{"formula": "Tl at the Σ9 symmetric tilt grain boundary with [1-10] tilt axis and (221) habit plane in fcc Au", "case": "most stable solute configuration, Γ = 1/0.77 atoms/nm²", "xc": "r²SCAN", "shortest Tl-Au distance from the solute [Å]": 2.75, "Bader charge of the Tl solute [e]": 0.56, "Voronoi volume of the Tl solute [Å³]": 20.6}